Simulation summary

* CoCu2 [P-62m]: AM05 (remark: doubtful: it includes the strain energy of another functional's geometry) formation enthalpy 0.26 eV/atom
* Pt6Ge2S [P-62m]: GGA-PBEsol formation enthalpy -0.17 eV/atom
* Hf2Si3C5 [I-4m2]: rev-vdW-DF2 (remark: doubtful: it includes the strain energy of another functional's geometry) formation enthalpy -0.20 eV/atom
* LaYPtZn [Amm2]: HSE formation enthalpy -0.81 eV/atom